According to r2SCAN+rVV10, the reaction [C3H5O]* + Ru(EtCp)2 → EtCp* + [C3H5O]Ru(EtCp)* (Ru(EtCp)2 = bis(ethylcyclopentadienyl)ruthenium) at a full inhibitor layer of acetone (bound by acetone → C3H5O* + ½ H2; 3.4 per nm²) on clean (100)-oriented TiN surface (lateral cell area: 1.78 nm²) (remark: not checked against measurements; from a constrained structure, not a true saddle) has a transition-state energy relative to the separated reactants of 4.31 eV and a barrier height measured from the adsorbed state of 5.01 eV.

According to rev-vdW-DF2//r2SCAN+rVV10, the reaction Ru(tmm)(CO)3 → Ru(tmm)(CO)2* + CO* (Ru(tmm)(CO)3 = tricarbonyl(trimethylenemethane)ruthenium) at a full inhibitor layer of diethyl disulfide (bound by Et2S2 → 2 C2H5S*; 2.5 per nm²), less one molecule per cell, on bare Ru(0001) (1.57 nm² cell) (remark: not checked against measurements; from a constrained structure, not a true saddle; the inhibitors move aside, over an unknown barrier) has a transition-state energy relative to the separated reactants of -2.80 eV and a ΔE_TS, inhibited minus uninhibited surface, each at its best site of 0.54 eV.

At the r2SCAN+rVV10 level, the reaction O-[C3H9Si]* + ZrCl4 → O-ZrCl3* + [C3H9Si]Cl at a full inhibitor layer of (dimethylamino)trimethylsilane (bound by SiMe3(NMe2) + H* → SiC3H9* + C2H7N; 2.5 per nm²), less one molecule per cell, on a-HfO2 with an OH site density of 6.7 sites/nm² (lateral cell area: 1.19 nm²) (remark: not checked against measurements; one patch of a glass that a learned potential made) shows a transition-state energy relative to the separated reactants of 0.03 eV, a barrier height measured from the adsorbed state of 2.27 eV, a reaction energy before product desorption, relative to the separated reactants of -1.02 eV and a reaction energy including product desorption, relative to the separated reactants of -0.53 eV.

At the rev-vdW-DF2//r2SCAN+rVV10 level, the reaction AlEt3 → AlEt2* + Et* (AlEt3 = triethylaluminium) at a full inhibitor layer of butanethiol (bound by BuSH → C4H9S* + ½ H2; 6.1 per nm²) on bare Cu(111) (1.48 nm² cell) (remark: not checked against measurements; a higher saddle may lie on the way; a surface atom is drawn up, over an unknown barrier; an inhibitor lifts off the surface, over an unknown barrier; includes a rearrangement of the surface; the inhibitors move aside, over an unknown barrier; the top may be a constrained point on the way into the layer) shows a transition-state energy relative to the separated reactants of 1.83 eV and a ΔE_TS, inhibited minus uninhibited surface, each at its best site of 2.69 eV.

At the HSE06-D3(BJ)//r2SCAN+rVV10 level, the reaction O-H* + CCTBA → O-Co2(CO)6(C6H10·H)* (CCTBA = dicobalt hexacarbonyl tert-butylacetylene) at a full inhibitor layer of (dimethylamino)trimethylsilane (bound by SiMe3(NMe2) + H* → SiC3H9* + C2H7N; 2.8 per nm²) on a-SiO2 with an OH site density of 4.1 sites/nm² (lateral cell area: 1.45 nm²) (remark: not checked against measurements; a structure isn't fully relaxed; from a constrained structure, not a true saddle; one patch of a glass that a learned potential made; other bonds change too; the slab has a lower form) shows a transition-state energy relative to the separated reactants of 3.39 eV, a barrier height measured from the adsorbed state of 4.07 eV and a ΔE_TS, inhibited minus uninhibited surface, each at its best site of 3.24 eV.

According to optB88-vdW//r2SCAN+rVV10, the reaction Mo(NtBu)2(NMe2)2 → Mo(NtBu)2(NMe2)* + NMe2* (Mo(NtBu)2(NMe2)2 = bis(tert-butylimido)bis(dimethylamido)molybdenum) at a full inhibitor layer of aniline (bound by aniline → C6H6N* + ½ H2; 2.7 per nm²) on bare tungsten(110) (lateral cell area: 1.48 nm²) (remark: not checked against measurements) has a transition-state energy relative to the separated reactants of 1.33 eV, a barrier height measured from the adsorbed state of 2.61 eV, a ΔE_TS, inhibited minus uninhibited surface, each at its best site of 6.12 eV and a reaction energy before product desorption, relative to the separated reactants of -0.39 eV.

According to r2SCAN+rVV10, the reaction MoCl5 → MoCl4* + Cl* at a full inhibitor layer of octylphosphonic acid (bound by OctPO3H2 → OctPO3H2*; 4.5 per nm²), less one molecule per cell, on a-Al2O3 with an OH site density of 7.2 sites/nm² (lateral cell area: 1.11 nm²) (remark: not checked against measurements; an unconfirmed saddle; one patch of a glass that a learned potential made; the reference layer relaxed to a lower form; the slab has a lower form) has a transition-state energy relative to the separated reactants of 0.69 eV, a barrier height measured from the adsorbed state of 1.75 eV and a ΔE_TS, inhibited minus uninhibited surface, each at its best site of 2.45 eV.

According to rev-vdW-DF2//r2SCAN+rVV10, the reaction [C5H14NSi]* + Ta(NtBu)(NMe2)3 → NMe2* + [C5H14NSi]Ta(NtBu)(NMe2)2* (Ta(NtBu)(NMe2)3 = (tert-butylimido)tris(dimethylamido)tantalum) at a full inhibitor layer of (dimethylamino)trimethylsilane (bound by SiMe3(NMe2) → SiC5H14N* + ½ H2; 2.0 per nm²) on bare molybdenum(110) (lateral cell area: 1.54 nm²) (remark: not checked against measurements; an unconfirmed saddle) has a transition-state energy relative to the separated reactants of 1.71 eV and a barrier height measured from the adsorbed state of 2.23 eV.

According to optB88-vdW//r2SCAN+rVV10, the reaction [C6H5N]H* + Hf(NMe2)4 → [C6H5N]Hf(NMe2)3* + HNMe2 (Hf(NMe2)4 = tetrakis(dimethylamido)hafnium) at a full inhibitor layer of aniline (bound by aniline → C6H6N* + H*; 3.6 per nm²), less one molecule per cell, on bare CoSi2(111), ending in a Si-Co-Si trilayer (1.10 nm² cell) (remark: not checked against measurements; an unconfirmed saddle; the true top may be higher) has a transition-state energy relative to the separated reactants of -0.45 eV and a barrier height measured from the adsorbed state of 0.76 eV.

At the r2SCAN+rVV10 level, the reaction Ru(EtCp)2 → C14H17Ru* + H* (by C-H scission, on the surface's metal atoms; Ru(EtCp)2 = bis(ethylcyclopentadienyl)ruthenium) at a full inhibitor layer of (dimethylamino)trimethylsilane (bound by SiMe3(NMe2) → SiC5H14N* + ½ H2; 2.0 per nm²) on bare tetragonal W2N(001), β-Mo2N-type (lateral cell area: 1.46 nm²) (remark: not checked against measurements; its electronic state is in doubt; the slab has a lower form; the top may be a constrained point on the way into the layer) shows a transition-state energy relative to the separated reactants of 0.47 eV, a barrier height measured from the adsorbed state of 1.53 eV and a ΔE_TS, inhibited minus uninhibited surface, each at its best site of 4.69 eV.

At the rev-vdW-DF2//r2SCAN+rVV10 level, the reaction Ru(EtCp)2 → Ru(EtCp)* + EtCp* (Ru(EtCp)2 = bis(ethylcyclopentadienyl)ruthenium) at a full inhibitor layer of (dimethylamino)trimethylsilane (bound by SiMe3(NMe2) → SiC5H14N* + ½ H2; 0.9 per nm²) on bare NiSi(010), in the setting Pnma, whose b is the shortest axis (1.13 nm² cell) (remark: not checked against measurements; from a constrained structure, not a true saddle; the slab has a lower form) shows a transition-state energy relative to the separated reactants of 0.97 eV, a barrier height measured from the adsorbed state of 2.07 eV and a ΔE_TS, inhibited minus uninhibited surface, each at its best site of 2.48 eV.